| Compound | Space group | Case | Functional | Result |
|---|---|---|---|---|
| MgMnO3 | R-3 | - | hybrid DFT (HSE06) | theoretical bandgap 4.2 eV |
| double perovskite Sr<sub>2</sub>LuIrO<sub>6</sub> | - | - | DFT (r2SCAN) | highest magnetic moment on any atom 0.85 Bohr magnetons; μ_0M_s 0.17 T; magnitude of the spin polarisation of the Fermi-level density of states 100 %; energy gain of the FM state over the most stable alternative spin configuration 18 meV per magnetic atom |
| Hf<sub>7</sub>SiO<sub>16</sub> | P1, no. 1 | vanadium dopant on a Hf site | r2SCAN, against HSE06's band edges | donor ionization energy ΔE<sub>D</sub> from the conduction band edge 3.87 eV; acceptor charge transition level referenced to the VBM 3.04 eV; min(E<sub>T</sub> − E<sub>V</sub>, E<sub>C</sub> − E<sub>T</sub>) for the deepest defect level 3.04 eV |
| Cr3Si-type Mo<sub>3</sub>Al | - | - | DFT (r2SCAN) | shear elastic modulus 130 GPa; elastic modulus (E) 330 GPa |